Formula; Symmetry; Case; Functional; Remark; Result; experimental value
Sr3Al2As4; C2/m; -; DFT-PBEsol; -; "density 4.409 g/cm³; mean distance to the nearest neighbour 2.630 Å; lattice constant a 14.02 Å; lattice constant b 4.164 Å; lattice constant c 9.673 Å; β of the conventional cell 124.7 °"; Sr3Al2As4 (monoclinic, C2/c): density 4.259 g/cm³ (200 K, from X-ray cell)
hafnium digermanide (HfGe₂); Cmcm; (010) in-plane biaxial strain of -1.5%; vdW-DF3-opt1; -; "density of states within about 0.2 eV of the Fermi level 0.267 states/eV per atom; energy relative to the unstrained cell 6.525 meV/atom; mean in-plane stress, positive in tension -3.854 GPa"; -
Ag₂AcLaSe₄; P2/m; -; DFT-PBEsol; without LO-TO splitting; highest zone-center phonon 167 cm-1; -
Ba₃CaSe₄; P4/mmm; -1.5% strain applied along the [110] axis; DFT-r2SCAN; without LO-TO splitting; highest zone-center phonon 189 cm-1; -
CdO2; Pa-3; on the lattice of ZnO2; DFT-r2SCAN; without LO-TO splitting; highest zone-center phonon 1066 cm-1; -
Ni4InSb; C2/m; -; DFT-HSE06; -; lowest optical phonon at the zone centre (negative if imaginary) -35.28 cm⁻¹; -
MgCdO₂; Pmmn; -; DSH; -; calculated smallest direct gap 3.830 eV; -
ZrW₃Se₇Te; P3m1; -; MS1; doubtful: it includes the strain energy of another functional's geometry; formation energy -0.56 eV/atom; -
GaAl₄SbAs₄; Imm2; at 6 GPa; DFT-PBEsol; -; volume 22.2 Å³/atom; -
ZrPdCu; I4mm; -; DFT-PBEsol; -; volume 15.9 Å³/atom; -
IrPt; R-3m; -; DFT (LDA); -; volume 14.3 Å³/atom; -
In₂Te; Cmcm; -; DFT-PBEsol; -; volume 29.4 Å³/atom; -
Cd₆STe₅; C222; -; r2SCAN+rVV10; -; volume 32.8 Å³/atom; -
Cs₂AuAs; Cmcm; (001) in-plane biaxial strain of +0.75%; DD-RSH-CAM; -; calculated smallest direct gap 1.948 eV; -
Mg₄RhAg; P4/mmm; at 3 GPa; MS-B86bl; -; density of states within about 0.2 eV of the Fermi level 0.276 states/eV per atom; -
molybdenum trisulfide (MoS₃); Imma; (001) in-plane biaxial strain of +2%; DFT-HSE06; -; volume 19.2 Å³/atom; -